Simulation summary

We ran r2SCAN+rVV10 on a P atom (bonded to 3 F, and to Cu of the surface) of intact adsorbed PF3 on bare Cu(111) (coverage 1.14 per nm²) and found that its d(P–F) is 1.56 Å, its P–Cu bond length to the surface is 2.14 Å and its height above the topmost non-hydrogen atom of the adsorbate-free surface is 2.2 Å.